Simulation summary

- Nd2MnGa6 (Fm-3m): r2SCAN (remark: 4f moments left out) magnetic moment 0.30 μB/atom
- Ag2CdSiTe3Se (Cm): r2SCAN+rVV10 magnetic moment 0.00 μB/atom